Simulation summary

compound  system  theory  remark  per-cell gain in infrared absorption intensity, given as that of one equally tall line [km/mol]
α-cristobalite SiO2(101) with a single-silanol density of 4.9 nm⁻²  gain peak (mostly the scissor of NH2 bonded to Hf) in the infrared difference spectrum (after less before, reacting groups only, field normal to the surface, 20 cm-1 line width) of the step O-HfCl3* + NH3 → O-HfCl2(NH2)* + HCl (earlier: HfCl4 binds at O-H and loses Cl as HCl), computational cell 1.6 nm² in area  r2SCAN+rVV10  not checked against measurements; the product may have lower forms  7.3
otherwise H-passivated (110) surface of Si  gain peak (mostly the symmetric Si-H stretch of SiH2 bonded to Cl and Ge) in the infrared difference spectrum (after less before, reacting groups only, field normal to the surface, 20 cm-1 line width) of the step SiH2Cl2(g) → SiH2Cl* + Cl* (at two bonded surface atoms (bare Ge and bare Ge)), computational cell 1.3 nm² in area  r2SCAN+rVV10  not checked against measurements; this method's intensities are noisy on Si and Ge, and weak ones by twofold or more; the product may have lower forms  3.3
β-Si3N4(0001) functionalized with NH2 at 6.0/nm² and NH at 6.0/nm²  gain peak (mostly the bend of NH bonded to two Si; the higher in wavenumber of 2 such) in the infrared difference spectrum (after less before, reacting groups only, field normal to the surface, 20 cm-1 line width) of the step N-H* + Si(nPr)Cl3 → N-Si(nPr)Cl2* + HCl, computational cell 1.5 nm² in area  r2SCAN+rVV10  not checked against measurements; the product may have lower forms  90